Relaxed structures from a DFT study of MgCp2 adsorbed on GaN(0001), with NH2 on three in four of the top Ga atoms and NH3 on the rest

They can include metastable forms and reference structures, such as a clean host or a free molecule. Learned potentials proposed many of the starting structures, and made any amorphous part.

A slab (C10Ga48H46MgN60), relaxed in r2SCAN+rVV10 with the first 57 atoms held:
165
Lattice="11.0056 0 0 -5.5028 9.5311 0 0 0 33" pbc="T T F"
H 1.828 0.011 5
H -0.904 1.588 5
H 1.828 3.165 5
H 7.331 3.188 5
H 4.598 4.766 5
H 7.33 6.342 5
H 1.827 6.365 5
H -0.904 7.942 5
H 1.828 9.52 5
N 7.339 0.003 6.02
N 4.586 1.588 5.954
N 10.085 1.588 6.02
N 1.836 3.18 6.02
N 7.339 3.174 6.02
N -0.917 4.766 5.954
N 4.582 4.766 6.02
N -3.667 6.357 6.02
N 1.836 6.351 6.02
N -0.921 7.942 6.02
N 4.586 7.943 5.954
N -3.667 9.528 6.02
Ga 3.708 0.068 6.603
Ga 0.917 1.588 6.64
Ga 6.341 1.589 6.604
Ga 3.708 3.109 6.603
Ga -1.795 3.245 6.604
Ga 0.839 4.766 6.603
Ga 6.42 4.766 6.64
Ga -1.795 6.286 6.603
Ga 3.708 6.422 6.603
Ga 0.917 7.943 6.64
Ga 6.342 7.943 6.603
Ga 3.708 9.463 6.604
N 3.668 0 8.56
N 9.171 0 8.56
N 0.917 1.589 8.56
N 6.42 1.589 8.56
N -1.834 3.177 8.56
N 3.668 3.177 8.56
N 0.917 4.766 8.56
N 6.42 4.766 8.56
N -1.834 6.354 8.56
N 3.668 6.354 8.56
N -4.586 7.943 8.56
N 0.917 7.943 8.56
Ga 1.834 0 9.198
Ga 7.337 0 9.198
Ga -0.917 1.589 9.198
Ga 4.586 1.589 9.198
Ga 1.834 3.177 9.198
Ga 7.337 3.177 9.198
Ga -0.917 4.766 9.198
Ga 4.586 4.766 9.198
Ga -3.668 6.354 9.198
Ga 1.834 6.354 9.198
Ga -0.917 7.943 9.198
Ga 4.586 7.943 9.198
N 1.836 0.003 11.145
N -0.912 1.586 11.137
N 4.586 1.587 11.146
N 1.831 3.172 11.136
N 7.337 3.183 11.137
N -0.92 4.767 11.146
N 4.593 4.765 11.136
N 1.832 6.361 11.136
N 7.334 6.355 11.144
N -0.915 7.941 11.144
N 4.588 7.945 11.146
N 1.83 9.529 11.137
Ga 9.165 0.005 11.782
Ga 0.917 1.588 11.803
Ga 6.428 1.593 11.782
Ga 3.665 3.182 11.777
Ga 9.171 3.169 11.781
Ga 0.924 4.767 11.775
Ga 6.422 4.766 11.804
Ga 3.667 6.35 11.776
Ga -1.84 6.358 11.791
Ga -4.581 7.947 11.793
Ga 0.916 7.945 11.804
Ga -1.833 9.526 11.792
N 9.157 0.006 13.724
N 0.918 1.588 13.743
N 6.433 1.6 13.722
N 3.663 3.186 13.715
N 9.175 3.161 13.722
N 0.928 4.768 13.712
N 6.423 4.767 13.743
N 3.666 6.346 13.713
N -1.845 6.353 13.745
N 0.915 7.945 13.743
N -4.583 7.955 13.747
N -1.825 9.525 13.746
Ga 4.593 1.602 14.285
Ga -0.909 4.755 14.279
Ga 4.571 7.942 14.286
Ga 1.845 0.016 14.405
Ga 7.324 0.003 14.4
Ga -0.911 1.577 14.399
Ga 1.832 3.181 14.392
Ga 7.346 3.188 14.4
Ga 4.586 4.764 14.39
Ga 1.838 6.356 14.389
Ga 7.321 6.356 14.408
Ga -0.91 7.929 14.409
N 7.182 0.073 16.312
N 1.982 0.165 16.309
N 10.106 1.419 16.315
N 4.654 1.696 16.272
N 1.73 3.2 16.305
N 7.484 3.274 16.314
N -0.863 4.663 16.264
N 4.607 4.684 16.304
N 1.898 6.424 16.303
N 7.12 6.404 16.31
N -0.847 7.734 16.311
N 4.462 7.942 16.279
H 4.7 2.698 16.535
H -0.015 4.125 16.531
H 3.569 7.481 16.541
H 5.495 1.183 16.59
H 1.839 2.222 16.585
H -1.728 4.188 16.574
H 5.406 5.257 16.586
H -0.799 5.609 16.648
H 0.997 6.825 16.576
H 4.487 8.928 16.59
H 8.04 0.447 16.709
H 3.801 1.286 16.658
H -0.068 1.876 16.679
H 9.345 1.974 16.701
H 7.364 2.345 16.711
H 2.552 3.647 16.702
H 6.694 3.791 16.691
H 3.811 5.195 16.676
H 1.862 5.483 16.686
H -3.658 7.308 16.706
H 5.247 7.405 16.654
H -1.735 7.47 16.72
H 1.643 8.66 16.684
H -2.852 9.045 16.704
H 1.112 0.075 16.823
H 7.622 5.698 16.838
H -0.481 8.52 16.837
H 4.054 3.61 18.579
H 2.625 1.316 18.661
H -0.822 3.365 18.749
H 0.543 5.702 18.667
C 2.982 1.879 19.513
C 3.721 3.091 19.469
C -0.453 3.924 19.596
C 0.263 5.149 19.552
Mg 1.67 3.539 20.457
C 3.973 3.495 20.805
C 2.78 1.538 20.875
C 0.551 5.535 20.886
C -0.606 3.556 20.956
H 4.527 4.373 21.106
H 2.259 0.665 21.24
H 1.075 6.43 21.187
H -1.118 2.677 21.32
C 3.392 2.537 21.673
C 0.014 4.55 21.753
H 3.419 2.559 22.752
H 0.06 4.562 22.832

A slab (C10Ga48H46MgN60), relaxed in r2SCAN+rVV10 with the first 57 atoms held:
165
Lattice="11.0056 0 0 -5.5028 9.5311 0 0 0 33" pbc="T T F"
H 1.828 0.011 5
H -0.904 1.588 5
H 1.828 3.165 5
H 7.331 3.188 5
H 4.598 4.766 5
H 7.33 6.342 5
H 1.827 6.365 5
H -0.904 7.942 5
H 1.828 9.52 5
N 7.339 0.003 6.02
N 4.586 1.588 5.954
N 10.085 1.588 6.02
N 1.836 3.18 6.02
N 7.339 3.174 6.02
N -0.917 4.766 5.954
N 4.582 4.766 6.02
N -3.667 6.357 6.02
N 1.836 6.351 6.02
N -0.921 7.942 6.02
N 4.586 7.943 5.954
N -3.667 9.528 6.02
Ga 3.708 0.068 6.603
Ga 0.917 1.588 6.64
Ga 6.341 1.589 6.604
Ga 3.708 3.109 6.603
Ga -1.795 3.245 6.604
Ga 0.839 4.766 6.603
Ga 6.42 4.766 6.64
Ga -1.795 6.286 6.603
Ga 3.708 6.422 6.603
Ga 0.917 7.943 6.64
Ga 6.342 7.943 6.603
Ga 3.708 9.463 6.604
N 3.668 0 8.56
N 9.171 0 8.56
N 0.917 1.589 8.56
N 6.42 1.589 8.56
N -1.834 3.177 8.56
N 3.668 3.177 8.56
N 0.917 4.766 8.56
N 6.42 4.766 8.56
N -1.834 6.354 8.56
N 3.668 6.354 8.56
N -4.586 7.943 8.56
N 0.917 7.943 8.56
Ga 1.834 0 9.198
Ga 7.337 0 9.198
Ga -0.917 1.589 9.198
Ga 4.586 1.589 9.198
Ga 1.834 3.177 9.198
Ga 7.337 3.177 9.198
Ga -0.917 4.766 9.198
Ga 4.586 4.766 9.198
Ga -3.668 6.354 9.198
Ga 1.834 6.354 9.198
Ga -0.917 7.943 9.198
Ga 4.586 7.943 9.198
N 1.836 0.004 11.144
N -0.911 1.587 11.137
N 4.586 1.587 11.146
N 1.83 3.172 11.137
N 7.337 3.183 11.138
N -0.919 4.766 11.147
N 4.593 4.764 11.136
N 1.831 6.36 11.136
N 7.334 6.353 11.144
N -0.916 7.94 11.145
N 4.588 7.944 11.146
N 1.829 9.529 11.137
Ga 9.164 0.006 11.779
Ga 0.917 1.587 11.805
Ga 6.427 1.593 11.782
Ga 3.664 3.182 11.777
Ga 9.171 3.169 11.783
Ga 0.923 4.766 11.777
Ga 6.422 4.766 11.805
Ga 3.666 6.347 11.773
Ga -1.839 6.356 11.792
Ga -4.58 7.946 11.79
Ga 0.916 7.944 11.803
Ga -1.833 9.526 11.792
N 9.156 0.006 13.719
N 0.917 1.586 13.745
N 6.431 1.6 13.724
N 3.662 3.186 13.715
N 9.175 3.161 13.725
N 0.927 4.767 13.715
N 6.423 4.768 13.744
N 3.665 6.343 13.71
N -1.844 6.35 13.746
N 0.916 7.944 13.743
N -4.581 7.954 13.742
N -1.826 9.524 13.746
Ga 4.59 1.603 14.286
Ga -0.909 4.754 14.287
Ga 4.572 7.94 14.271
Ga 1.844 0.013 14.41
Ga 7.324 0.003 14.395
Ga 10.093 1.575 14.398
Ga 1.832 3.179 14.395
Ga 7.346 3.188 14.4
Ga 4.586 4.763 14.393
Ga 1.839 6.354 14.389
Ga 7.321 6.357 14.409
Ga -0.91 7.928 14.406
N 7.187 0.075 16.31
N 1.985 0.162 16.311
N 10.095 1.417 16.315
N 4.644 1.699 16.277
N 1.73 3.197 16.308
N 7.477 3.274 16.315
N -0.855 4.662 16.279
N 4.614 4.674 16.307
N 1.902 6.433 16.304
N 7.117 6.404 16.31
N -0.852 7.73 16.307
N 4.465 7.948 16.254
H 4.69 2.703 16.54
H -0.007 4.12 16.541
H 3.575 7.487 16.524
H 5.487 1.186 16.582
H 1.839 2.219 16.59
H -1.721 4.193 16.592
H 5.403 5.261 16.589
H 0.998 6.833 16.572
H 5.255 7.421 16.637
H 4.487 8.936 16.556
H 8.05 0.446 16.7
H 3.79 1.284 16.658
H -0.069 1.856 16.682
H 9.348 1.991 16.699
H 7.367 2.341 16.704
H 2.552 3.644 16.705
H 6.674 3.777 16.683
H 3.81 5.162 16.691
H 1.868 5.497 16.7
H -0.785 5.612 16.651
H -3.668 7.301 16.724
H -1.745 7.468 16.706
H 1.652 8.659 16.679
H -2.843 9.054 16.712
H 1.125 0.08 16.843
H 7.601 5.686 16.838
H -0.496 8.518 16.837
H 6.106 0.249 18.744
H 4.53 9.447 18.704
H 4.316 6.742 18.78
H 0.33 7.108 18.799
C 4.375 7.409 19.629
C 4.486 8.825 19.588
C 0.532 9.168 19.632
C 0.401 7.755 19.661
Mg 2.456 8.297 20.588
C 4.531 9.296 20.925
C 6.091 0.099 20.972
C 4.351 7.011 20.989
C 0.376 7.346 21.019
H 10.128 0.798 21.228
H 6.182 1.129 21.284
H 4.285 5.995 21.35
H 0.272 6.331 21.373
C 4.448 8.177 21.79
C 0.492 8.504 21.828
H 4.468 8.207 22.87
H 0.492 8.526 22.908

A slab (C10Ga48H46MgN60), relaxed in r2SCAN+rVV10 with the first 57 atoms held:
165
Lattice="11.0056 0 0 -5.5028 9.5311 0 0 0 33" pbc="T T F"
H 1.828 0.011 5
H -0.904 1.588 5
H 1.828 3.165 5
H 7.331 3.188 5
H 4.598 4.766 5
H 7.33 6.342 5
H 1.827 6.365 5
H -0.904 7.942 5
H 1.828 9.52 5
N 7.339 0.003 6.02
N 4.586 1.588 5.954
N 10.085 1.588 6.02
N 1.836 3.18 6.02
N 7.339 3.174 6.02
N -0.917 4.766 5.954
N 4.582 4.766 6.02
N -3.667 6.357 6.02
N 1.836 6.351 6.02
N -0.921 7.942 6.02
N 4.586 7.943 5.954
N -3.667 9.528 6.02
Ga 3.708 0.068 6.603
Ga 0.917 1.588 6.64
Ga 6.341 1.589 6.604
Ga 3.708 3.109 6.603
Ga -1.795 3.245 6.604
Ga 0.839 4.766 6.603
Ga 6.42 4.766 6.64
Ga -1.795 6.286 6.603
Ga 3.708 6.422 6.603
Ga 0.917 7.943 6.64
Ga 6.342 7.943 6.603
Ga 3.708 9.463 6.604
N 3.668 0 8.56
N 9.171 0 8.56
N 0.917 1.589 8.56
N 6.42 1.589 8.56
N -1.834 3.177 8.56
N 3.668 3.177 8.56
N 0.917 4.766 8.56
N 6.42 4.766 8.56
N -1.834 6.354 8.56
N 3.668 6.354 8.56
N -4.586 7.943 8.56
N 0.917 7.943 8.56
Ga 1.834 0 9.198
Ga 7.337 0 9.198
Ga -0.917 1.589 9.198
Ga 4.586 1.589 9.198
Ga 1.834 3.177 9.198
Ga 7.337 3.177 9.198
Ga -0.917 4.766 9.198
Ga 4.586 4.766 9.198
Ga -3.668 6.354 9.198
Ga 1.834 6.354 9.198
Ga -0.917 7.943 9.198
Ga 4.586 7.943 9.198
N 1.835 0.003 11.143
N -0.912 1.586 11.138
N 4.586 1.587 11.146
N 1.829 3.172 11.136
N 7.338 3.183 11.137
N -0.919 4.767 11.146
N 4.592 4.766 11.136
N 1.832 6.361 11.137
N 7.334 6.354 11.145
N -0.915 7.94 11.144
N 4.587 7.945 11.146
N 1.829 9.528 11.137
Ga 9.164 0.005 11.783
Ga 0.916 1.587 11.804
Ga 6.428 1.592 11.779
Ga 3.664 3.183 11.774
Ga 9.172 3.169 11.782
Ga 0.923 4.767 11.777
Ga 6.421 4.766 11.803
Ga 3.666 6.349 11.777
Ga -1.839 6.356 11.792
Ga -4.582 7.947 11.792
Ga 0.916 7.944 11.805
Ga -1.834 9.524 11.79
N 9.155 0.006 13.725
N 0.917 1.586 13.744
N 6.433 1.599 13.72
N 3.661 3.187 13.711
N 9.175 3.163 13.724
N 0.928 4.768 13.715
N 6.421 4.767 13.742
N 3.665 6.346 13.715
N -1.844 6.351 13.746
N 0.914 7.945 13.745
N -4.584 7.955 13.745
N -1.827 9.522 13.742
Ga 4.589 1.601 14.273
Ga -0.907 4.755 14.285
Ga 4.571 7.942 14.286
Ga 1.845 0.014 14.409
Ga 7.323 0.004 14.4
Ga 10.094 1.576 14.4
Ga 1.831 3.179 14.393
Ga 7.346 3.188 14.396
Ga 4.584 4.762 14.39
Ga 1.837 6.356 14.395
Ga 7.32 6.356 14.403
Ga -0.911 7.928 14.41
N 7.184 0.082 16.317
N 1.987 0.167 16.308
N 10.102 1.42 16.315
N 4.653 1.691 16.256
N 1.74 3.2 16.306
N 7.478 3.271 16.311
N -0.85 4.662 16.277
N 4.622 4.667 16.305
N 1.906 6.434 16.308
N 7.119 6.406 16.303
N -0.851 7.733 16.311
N 4.464 7.943 16.279
H 4.704 2.693 16.522
H -0.003 4.12 16.54
H 3.572 7.48 16.541
H 5.498 1.176 16.556
H 3.803 1.275 16.644
H 1.855 2.224 16.591
H -1.716 4.188 16.583
H 5.42 5.25 16.573
H 1.006 6.83 16.591
H 5.253 7.407 16.648
H 4.491 8.928 16.591
H 8.054 0.444 16.7
H -0.066 1.864 16.682
H 9.35 1.982 16.704
H 7.365 2.338 16.701
H 2.564 3.655 16.689
H 6.676 3.774 16.681
H 3.829 5.164 16.701
H 1.881 5.498 16.703
H -0.783 5.609 16.657
H -3.664 7.31 16.701
H -1.742 7.472 16.717
H 1.642 8.666 16.686
H -2.846 9.06 16.72
H 1.125 0.103 16.838
H 7.627 5.705 16.831
H -0.487 8.517 16.84
H 3.689 2.673 18.7
H 8.138 4.278 18.727
H 5.871 1.065 18.768
H 6.009 5.92 18.782
C 5.33 1.458 19.618
C 4.185 2.297 19.583
C 7.657 4.667 19.614
C 6.524 5.522 19.644
Mg 5.907 3.493 20.579
C 3.802 2.571 20.92
C 5.65 1.214 20.978
C 8.024 4.38 20.954
C 6.194 5.763 21.002
H 2.959 3.173 21.225
H 6.463 0.6 21.337
H -2.153 3.761 21.266
H 5.388 6.389 21.357
C 4.706 1.901 21.782
C 7.12 5.058 21.811
H 4.673 1.902 22.862
H 7.143 5.051 22.891

A slab (C10Ga48H46MgN60), relaxed in r2SCAN+rVV10 with the first 57 atoms held:
165
Lattice="11.0056 0 0 -5.5028 9.5311 0 0 0 33" pbc="T T F"
H 1.828 0.011 5
H -0.904 1.588 5
H 1.828 3.165 5
H 7.331 3.188 5
H 4.598 4.766 5
H 7.33 6.342 5
H 1.827 6.365 5
H -0.904 7.942 5
H 1.828 9.52 5
N 7.339 0.003 6.02
N 4.586 1.588 5.954
N 10.085 1.588 6.02
N 1.836 3.18 6.02
N 7.339 3.174 6.02
N -0.917 4.766 5.954
N 4.582 4.766 6.02
N -3.667 6.357 6.02
N 1.836 6.351 6.02
N -0.921 7.942 6.02
N 4.586 7.943 5.954
N -3.667 9.528 6.02
Ga 3.708 0.068 6.603
Ga 0.917 1.588 6.64
Ga 6.341 1.589 6.604
Ga 3.708 3.109 6.603
Ga -1.795 3.245 6.604
Ga 0.839 4.766 6.603
Ga 6.42 4.766 6.64
Ga -1.795 6.286 6.603
Ga 3.708 6.422 6.603
Ga 0.917 7.943 6.64
Ga 6.342 7.943 6.603
Ga 3.708 9.463 6.604
N 3.668 0 8.56
N 9.171 0 8.56
N 0.917 1.589 8.56
N 6.42 1.589 8.56
N -1.834 3.177 8.56
N 3.668 3.177 8.56
N 0.917 4.766 8.56
N 6.42 4.766 8.56
N -1.834 6.354 8.56
N 3.668 6.354 8.56
N -4.586 7.943 8.56
N 0.917 7.943 8.56
Ga 1.834 0 9.198
Ga 7.337 0 9.198
Ga -0.917 1.589 9.198
Ga 4.586 1.589 9.198
Ga 1.834 3.177 9.198
Ga 7.337 3.177 9.198
Ga -0.917 4.766 9.198
Ga 4.586 4.766 9.198
Ga -3.668 6.354 9.198
Ga 1.834 6.354 9.198
Ga -0.917 7.943 9.198
Ga 4.586 7.943 9.198
N 1.836 0.004 11.144
N -0.912 1.586 11.138
N 4.586 1.587 11.146
N 1.83 3.173 11.137
N 7.337 3.183 11.137
N -0.919 4.766 11.146
N 4.591 4.765 11.136
N 1.831 6.361 11.137
N 7.334 6.354 11.144
N -0.915 7.941 11.144
N 4.587 7.944 11.146
N 1.829 9.529 11.138
Ga 9.164 0.005 11.781
Ga 0.916 1.588 11.803
Ga 6.427 1.594 11.782
Ga 3.664 3.182 11.777
Ga 9.171 3.17 11.782
Ga 0.923 4.767 11.778
Ga 6.421 4.766 11.802
Ga 3.666 6.349 11.776
Ga -1.838 6.357 11.791
Ga -4.581 7.947 11.79
Ga 0.916 7.944 11.804
Ga -1.833 9.526 11.793
N 9.156 0.005 13.723
N 0.917 1.587 13.743
N 6.431 1.601 13.722
N 3.661 3.185 13.715
N 9.174 3.163 13.723
N 0.927 4.768 13.716
N 6.42 4.766 13.74
N 3.664 6.346 13.714
N -1.842 6.351 13.744
N 0.914 7.944 13.744
N -4.583 7.954 13.743
N -1.825 9.525 13.747
Ga 4.592 1.603 14.288
Ga -0.909 4.754 14.288
Ga 4.573 7.941 14.283
Ga 1.844 0.015 14.403
Ga 7.322 0.003 14.397
Ga 10.093 1.576 14.397
Ga 1.831 3.18 14.394
Ga 7.345 3.188 14.4
Ga 4.583 4.763 14.39
Ga 1.837 6.357 14.392
Ga 7.322 6.354 14.397
Ga -0.911 7.928 14.41
N 7.162 0.08 16.305
N 1.982 0.162 16.307
N 10.096 1.429 16.313
N 4.647 1.7 16.279
N 1.738 3.2 16.307
N 7.481 3.28 16.313
N -0.855 4.665 16.279
N 4.626 4.681 16.304
N 1.901 6.429 16.307
N 7.121 6.403 16.295
N -0.853 7.732 16.312
N 4.461 7.945 16.275
H 4.699 2.703 16.542
H -0.01 4.123 16.544
H 3.569 7.479 16.531
H 5.487 1.18 16.588
H 1.843 2.223 16.59
H -1.722 4.196 16.593
H 5.421 5.274 16.559
H 0.998 6.823 16.586
H 4.475 8.931 16.585
H 8.006 0.467 16.719
H 3.789 1.291 16.656
H -0.074 1.877 16.678
H 9.343 2.003 16.686
H 7.362 2.354 16.715
H 2.565 3.644 16.698
H 6.686 3.796 16.681
H 3.83 5.174 16.7
H 1.871 5.488 16.693
H -0.783 5.614 16.654
H -3.669 7.314 16.68
H 5.246 7.417 16.663
H -1.74 7.47 16.724
H 1.624 8.671 16.688
H -2.845 9.048 16.697
H 1.117 0.076 16.83
H 7.636 5.712 16.828
H -0.478 8.512 16.839
H 9.331 0.45 18.628
H 2.519 7.613 18.61
H 6.013 5.775 18.747
H -3.733 8.163 18.819
C 2.784 8.195 19.483
C 3.467 9.44 19.493
C 6.272 6.334 19.635
C -4.07 7.588 19.67
Mg 4.806 7.886 20.567
C 9.106 0.324 20.842
C 2.5 7.844 20.828
C 6.014 5.941 20.972
C -3.918 7.969 21.028
H 9.572 1.238 21.18
H 1.974 6.957 21.152
H 5.531 5.025 21.28
H -3.441 8.869 21.385
C 3.006 8.869 21.668
C 6.517 6.95 21.833
H 2.933 8.901 22.745
H 6.488 6.938 22.912

A slab (C10Ga48H46MgN60), relaxed in r2SCAN+rVV10 with the first 57 atoms held:
165
Lattice="11.0056 0 0 -5.5028 9.5311 0 0 0 33" pbc="T T F"
H 1.828 0.011 5
H -0.904 1.588 5
H 1.828 3.165 5
H 7.331 3.188 5
H 4.598 4.766 5
H 7.33 6.342 5
H 1.827 6.365 5
H -0.904 7.942 5
H 1.828 9.52 5
N 7.339 0.003 6.02
N 4.586 1.588 5.954
N 10.085 1.588 6.02
N 1.836 3.18 6.02
N 7.339 3.174 6.02
N -0.917 4.766 5.954
N 4.582 4.766 6.02
N -3.667 6.357 6.02
N 1.836 6.351 6.02
N -0.921 7.942 6.02
N 4.586 7.943 5.954
N -3.667 9.528 6.02
Ga 3.708 0.068 6.603
Ga 0.917 1.588 6.64
Ga 6.341 1.589 6.604
Ga 3.708 3.109 6.603
Ga -1.795 3.245 6.604
Ga 0.839 4.766 6.603
Ga 6.42 4.766 6.64
Ga -1.795 6.286 6.603
Ga 3.708 6.422 6.603
Ga 0.917 7.943 6.64
Ga 6.342 7.943 6.603
Ga 3.708 9.463 6.604
N 3.668 0 8.56
N 9.171 0 8.56
N 0.917 1.589 8.56
N 6.42 1.589 8.56
N -1.834 3.177 8.56
N 3.668 3.177 8.56
N 0.917 4.766 8.56
N 6.42 4.766 8.56
N -1.834 6.354 8.56
N 3.668 6.354 8.56
N -4.586 7.943 8.56
N 0.917 7.943 8.56
Ga 1.834 0 9.198
Ga 7.337 0 9.198
Ga -0.917 1.589 9.198
Ga 4.586 1.589 9.198
Ga 1.834 3.177 9.198
Ga 7.337 3.177 9.198
Ga -0.917 4.766 9.198
Ga 4.586 4.766 9.198
Ga -3.668 6.354 9.198
Ga 1.834 6.354 9.198
Ga -0.917 7.943 9.198
Ga 4.586 7.943 9.198
N 1.836 0.003 11.145
N -0.912 1.586 11.137
N 4.586 1.587 11.146
N 1.831 3.172 11.136
N 7.337 3.183 11.137
N -0.92 4.767 11.146
N 4.593 4.765 11.136
N 1.832 6.361 11.136
N 7.333 6.354 11.144
N -0.915 7.941 11.144
N 4.588 7.945 11.146
N 1.83 9.529 11.137
Ga 9.165 0.005 11.782
Ga 0.917 1.588 11.803
Ga 6.428 1.593 11.782
Ga 3.665 3.182 11.777
Ga 9.171 3.169 11.781
Ga 0.923 4.767 11.774
Ga 6.422 4.766 11.804
Ga 3.667 6.349 11.776
Ga -1.84 6.357 11.791
Ga -4.581 7.947 11.792
Ga 0.916 7.945 11.804
Ga -1.833 9.526 11.792
N 9.157 0.006 13.724
N 0.918 1.588 13.742
N 6.433 1.6 13.723
N 3.663 3.185 13.715
N 9.174 3.161 13.722
N 0.927 4.768 13.711
N 6.423 4.767 13.744
N 3.666 6.346 13.713
N -1.845 6.353 13.745
N 0.914 7.945 13.743
N -4.584 7.954 13.747
N -1.825 9.525 13.746
Ga 4.593 1.602 14.286
Ga -0.909 4.755 14.279
Ga 4.571 7.942 14.286
Ga 1.844 0.015 14.404
Ga 7.324 0.003 14.4
Ga 10.094 1.576 14.4
Ga 1.832 3.182 14.39
Ga 7.346 3.187 14.4
Ga 4.586 4.763 14.392
Ga 1.838 6.356 14.387
Ga 7.321 6.356 14.408
Ga -0.91 7.928 14.409
N 7.183 0.074 16.312
N 1.978 0.164 16.308
N 10.104 1.418 16.315
N 4.653 1.695 16.274
N 1.728 3.201 16.303
N 7.482 3.273 16.314
N -0.866 4.66 16.264
N 4.608 4.679 16.306
N 1.899 6.425 16.301
N 7.12 6.403 16.311
N -0.847 7.734 16.311
N 4.462 7.94 16.278
H 4.7 2.698 16.536
H -0.019 4.122 16.533
H 3.57 7.478 16.54
H 5.495 1.184 16.591
H 1.836 2.222 16.58
H -1.732 4.185 16.571
H 5.406 5.255 16.589
H -0.803 5.606 16.649
H 0.997 6.825 16.573
H 4.487 8.925 16.591
H 8.043 0.445 16.708
H 3.802 1.286 16.663
H -0.07 1.874 16.682
H 9.344 1.973 16.701
H 7.363 2.343 16.71
H 2.551 3.645 16.702
H 6.69 3.787 16.69
H 3.811 5.187 16.682
H 1.863 5.484 16.684
H -3.655 7.306 16.707
H 5.248 7.403 16.652
H -1.734 7.468 16.721
H 1.641 8.66 16.684
H -2.855 9.047 16.705
H 1.106 0.07 16.818
H 7.621 5.695 16.837
H -0.481 8.519 16.838
H 2.486 1.34 18.623
H 4.024 3.563 18.613
H 0.548 5.731 18.613
H -0.945 3.482 18.834
C 2.853 1.869 19.493
C 3.653 3.042 19.486
C 0.27 5.229 19.528
C -0.513 4.05 19.646
Mg 1.613 3.576 20.453
C 2.613 1.51 20.844
C 3.905 3.405 20.834
C 0.625 5.65 20.834
C -0.639 3.746 21.025
H 1.209 6.524 21.08
H 2.042 0.657 21.182
H 4.496 4.247 21.163
H -1.187 2.913 21.441
C 3.261 2.459 21.672
C 0.064 4.733 21.759
H 3.273 2.457 22.752
H 0.148 4.785 22.834
